Calculations on GaSSe in P2_1/c with rev-vdW-DF2 yield a calculated density of 4.20 g/cm3.
Calculations on Au3Bi4Dy3 in I-43d with DFT-r2SCAN yield a calculated density of 12.40 g/cm3 and a formation energy ΔEcp relative to the most competing phases of 8 meV/atom.
With r²SCAN+rVV10, we obtain for In16Nb15O48Pt in R3 a calculated density of 5.35 g/cm3, a formation energy ΔEcp relative to the most competing phases of 177 meV/atom, a cohesive energy of 5.80 eV atom⁻¹ and a DOS at the Fermi level of 0.05 per eV per atom.
Calculations on Ga4O8Si in C2/m with DFT-r2SCAN yield a calculated density of 5.32 g/cm3, a formation energy ΔEcp relative to the most competing phases of 65 meV/atom and a cohesive energy of 5.22 eV atom⁻¹.
With DFT-r2SCAN, we obtain for CuIrZn in C2/m a calculated density of 13.53 g/cm3, a formation energy ΔEcp relative to the most competing phases of 66 meV/atom, a cohesive energy of 4.26 eV atom⁻¹ and a DOS at the Fermi level of 0.42 per eV per atom.
With r²SCAN+rVV10, we obtain for Ir2O12Y5 in C2/m a calculated density of 6.80 g/cm3, a formation energy ΔEcp relative to the most competing phases of 13 meV/atom and a cohesive energy of 6.66 eV atom⁻¹.
With DFT-r2SCAN, we obtain for half-Heusler FeSbTi a calculated density of 6.94 g/cm3, a formation energy ΔEcp relative to the most competing phases of 22 meV/atom, a cohesive energy of 4.32 eV atom⁻¹ and a DOS at the Fermi level of 0.40 per eV per atom.
Calculations on Heusler CrGeRu2 with DFT-r2SCAN yield a calculated density of 10.23 g/cm3, a formation energy ΔEcp relative to the most competing phases of -165 meV/atom and a cohesive energy of 5.29 eV atom⁻¹.